First-principles data

Within PET-OMat-S (machine-learned potential), Mo₄Au (space group Fmmm) is found to have an energy of formation of 0.12 eV per atom.

CSe2 (space group Pnma) was studied in LDA, where its lowest optical phonon at the zone centre (negative if imaginary) equals 17.19 cm⁻¹.

Ag₂GeSiTe₄ (space group Fmm2) was studied in MACE-MPA-0 (machine-learned potential), where its volume equals 32.5 Å³ per atom.

Within SCAN, PbGe₃O₈ (space group C2/m) (uniaxially strained by +1.6% along [010]) is found to have a mean electron mass of 0.17 electron masses.

Within LDA, Sn₃Te₄ (space group P2₁/c) is found to have a density of states within about 0.4 eV of the Fermi level of 0.512 states/eV per atom.

Within PBEsol, AcInOSe₂ (space group P4/nmm) (in the AcInOS₂ lattice) (remark: doubtful: the gap is so narrow that the bands may be inverted) is found to have a hole mass (harmonic mean over directions) of 0.411 m_e.

Within r2SCAN, LiMgIr₄Sn₄ (space group Pmm2) (ε_biax = -1.5% in the (001) plane) is found to have a volume of 18.3 Å³ per atom.

Zr2Si3C5 (space group I-4m2) was studied in r2SCAN, where its density of states within about 0.2 eV of the Fermi level equals 0.082 states/eV per atom.